According to HSE06 + SOC, electron transport in beta-platinum(IV) oxide (space group Pnnm) has a Seebeck coefficient α for a doping density of 1e+18/cm³ at 900 K of -839 uV/K, a Seebeck coefficient α for a doping density of 1e+19/cm³ at 900 K of -641 uV/K, a Seebeck coefficient α for a doping density of 1e+20/cm³ at 900 K of -443 uV/K and a Seebeck coefficient α for a doping density of 1e+21/cm³ at 900 K of -245 uV/K.

According to r2SCAN + SOC, positive charge carriers (holes) in gallium orthotantalate (GaTaO4) (space group I4_1md) has a Seebeck coefficient α for a doping density of 1e+18/cm³ at 900 K of 719 uV/K, a Seebeck coefficient α for a doping density of 1e+19/cm³ at 900 K of 521 uV/K, a Seebeck coefficient α for a doping density of 1e+20/cm³ at 900 K of 325 uV/K and a Seebeck coefficient α for a doping density of 1e+21/cm³ at 900 K of 145 uV/K.

At the r2SCAN + SOC level, holes in LiAsF6·3H2O (space group P63mc) shows a Seebeck coefficient α for a doping density of 1e+18/cm³ at 900 K of 795 uV/K, a Seebeck coefficient α for a doping density of 1e+19/cm³ at 900 K of 597 uV/K, a Seebeck coefficient α for a doping density of 1e+20/cm³ at 900 K of 399 uV/K and a Seebeck coefficient α for a doping density of 1e+21/cm³ at 900 K of 204 uV/K.

At the HSE06 + SOC level, positive charge carriers (holes) in AgZn2AlS4 (space group I-42m) shows a Seebeck coefficient α for a doping density of 1e+18/cm³ at 900 K of 831 uV/K, a Seebeck coefficient α for a doping density of 1e+19/cm³ at 900 K of 633 uV/K, a Seebeck coefficient α for a doping density of 1e+20/cm³ at 900 K of 435 uV/K and a Seebeck coefficient α for a doping density of 1e+21/cm³ at 900 K of 242 uV/K.